When Hf at the Σ3 (112)[1-10] symmetric tilt grain boundary of bcc Mo (1 solute atom per 0.73 nm²) is calculated with GGA-PBEsol (remark: only its sign in r2SCAN was checked against measurements), the Rice-Wang ΔW_sep per solute, most favorable free-surface site on either side of the fracture (< 0 embrittling) is -0.62 eV.